{"compound": "rhombohedral GaInSeTe", "space_group": "R3m, no. 160", "system": "2D slab, 3-layer-thick film", "method": "DFT-PBEsol", "remark": "doubtful", "electron affinity [eV]": 4.91}
{"compound": "rhombohedral ordered In0.2Ga0.8P", "space_group": "R3m, no. 160", "system": "(11-20) face, slab thickness = 7.8 Å", "method": "DFT-PBEsol", "electron affinity [eV]": 4.17}
{"compound": "Al2NP", "space_group": "P3m1", "system": "(11-20) surface, 8.7 Å film", "method": "DFT-PBEsol", "electron affinity [eV]": 4.03}
{"compound": "trigonal AlGa2P2As", "space_group": "P3m1, no. 156", "system": "(11-20) face, slab thickness = 9.8 Å", "method": "RPBE", "electron affinity [eV]": 4.22}